## CsCaBrCl2 [P4/mmm]
PBE results
remark: doubtful: the cell and its end members may not have kept one structure
excess enthalpy over a mechanical mixture of Pm-3m CsCaBr3 and Pm-3m CsCaCl3: 2.536 meV per atom